DFT results

Task: estimate the optB86b-vdW result for As substituting for C in YAlCO (space group R-3m) (1 in 8) (remark: doubtful: it includes the strain energy of another functional's geometry).
Answer: substitution energy -0.41 eV

Q: What does r2SCAN+D3(BJ)-ATM give for the point defect O_Cl in PbFCl-type CaHCl (1 in 16)?
A: The substitution energy is 2.15 eV.

Q: What does r2SCAN+rVV10 give for Tl substituting for In (site 1 of 2) in ThIn2PbTe4 (space group P2/m) (1 in 8)?
A: The substitution energy is -0.43 eV.

Task: estimate the MACE-MPA-0 (machine-learned potential) result for the point defect Ta_Ir in CrIr3 (space group Pm-3m) (1 in 24).
Answer: substitution energy -0.14 eV

Task: estimate the hybrid DFT (HSE06) result for the point defect Ge_In in TiCu9In2 (space group R-3m) (1 in 8) (remark: doubtful).
Answer: substitution energy 0.58 eV

Task: estimate the DFT (PBEsol) result for the point defect Sn_V in B2 VRu (1 in 16).
Answer: substitution energy 0.24 eV

Q: What does PET-OMAD-S (machine-learned potential) give for the point defect Si_P (site 6 of 7) in Ga4Al4P7As (space group Cm) (1 in 21)?
A: The substitution energy is 2.09 eV.

Q: What does hybrid DFT (HSE06) give for the point defect Fe_Mo (next to 12 Al) in TiMo2Al8 (space group Cm) (1 in 10) (remark: doubtful: it includes the strain energy of another functional's geometry)?
A: The substitution energy is 1.27 eV.

Q: What does vdW-DF3-opt1 give for the point defect Sn_Mg (site 1 of 2) in Ba5SrMg4 (space group P4/mmm) (1 in 16) (remark: doubtful: it includes the strain energy of another functional's geometry)?
A: The substitution energy is -1.24 eV.

Task: estimate the SG4 result for the point defect Ta_Zr in ZrNi2Si2 (space group I4/mmm) (1 in 5).
Answer: substitution energy 1.64 eV

Task: estimate the DFT (r2SCAN) result for the point defect Si_C in Ti3AuC (space group Cmcm) (1 in 6).
Answer: substitution energy 2.99 eV

Task: estimate the r2SCAN+rVV10 result for the point defect As_S (site 1 of 4) in CsCrP2S7 (space group C2) (1 in 28) (remark: doubtful: the run may have ended in a false, metastable or unconverged electronic or spin state).
Answer: substitution energy 1.79 eV